Within DFT (PBEsol), monoclinic Ca2Y3LuO8 in Cm, no. 8 is found to have a conduction-band effective mass of 0.80 m_e. monoclinic Ga2Al5N7 in C2/m, no. 12 was studied in SCAN+rVV10, where its conduction-band effective mass equals 0.41 m_e. BiRhBr6 in C2 was studied in HISS, where its conduction-band effective mass equals 1.40 m_e. Within HSEsol, Li8Be4Sn3Ge in P-43m is found to have a conduction-band effective mass of 0.31 m_e. monoclinic BaCF in C2/m, no. 12 was studied in r2SCAN+rVV10 (remark: doubtful: the cell isn't fully relaxed), where its conduction-band effective mass equals 0.87 m_e. A 2D sheet of monoclinic Al3B5N5P3 in Cm, no. 8 (2 layers) was studied in r2SCAN+D3(BJ)-ATM, where its conduction-band effective mass equals 0.62 m_e. monoclinic Sr2Ta2O7 in C2/m, no. 12 was studied in r2SCAN+D3(BJ) (remark: doubtful), where its conduction-band effective mass equals 2.15 m_e. monoclinic Sr2YAgSe4 in P2/m, no. 10 was studied in r2SCAN meta-GGA, where its conduction-band effective mass equals 0.45 m_e. Within HSEsol, monoclinic AlNbO4 in C2/c, no. 15 (remark: doubtful) is found to have a conduction-band effective mass of 4.11 m_e. triclinic Zn4SnGe3N8 in P1, no. 1 was studied in r2SCAN meta-GGA, where its conduction-band effective mass equals 0.17 m_e. Within DFT-LDA, a sheet of 1T-HfS2 in P-3m1 (2 layers) is found to have a conduction-band effective mass of 0.43 m_e. Within HISS, Ag2GaBS4 in I-4 is found to have a conduction-band effective mass of 0.24 m_e. tetragonal NaLi5Te2F2 in I4/mmm, no. 139 was studied in r2SCAN meta-GGA (remark: doubtful), where its conduction-band effective mass equals 0.48 m_e. trigonal CsYCdBr6 in P312, no. 149 was studied in SOGGA, where its conduction-band effective mass equals 0.63 m_e. orthorhombic CsKTe3 in Cmc21, no. 36 was studied in HSE06 hybrid DFT, where its conduction-band effective mass equals 0.43 m_e. Cs2TlVSe4 in I-42m was studied in DFT-LDA, where its conduction-band effective mass equals 1.15 m_e. orthorhombic In4GaP4As in Imm2, no. 44 was studied in TASK, where its conduction-band effective mass equals 0.11 m_e. tetragonal Al2BP2As in I-4m2, no. 119 was studied in HSEsol, where its conduction-band effective mass equals 0.33 m_e. Within DFT-LDA, CsKSiH6 in F-43m is found to have a conduction-band effective mass of 0.45 m_e. tetragonal CsRb3Mg4P4 in I4mm, no. 107 was studied in DFT-LDA (remark: doubtful: the result may owe much to the strain of another method's geometry), where its conduction-band effective mass equals 0.16 m_e. HfO2 in Pbcn was studied in DFT (PBEsol), where its conduction-band effective mass equals 0.95 m_e. trigonal SrPbZn2O2S2 in P3m1, no. 156 was studied in rev-vdW-DF2, where its conduction-band effective mass equals 0.28 m_e. orthorhombic BaPb2SrO4 in Cmmm, no. 65 was studied in HSE06 hybrid DFT (remark: doubtful), where its conduction-band effective mass equals 0.19 m_e. Within DFT (PBEsol), rhombohedral CsKO8Br2 in R-3m, no. 166 is found to have a conduction-band effective mass of 0.82 m_e.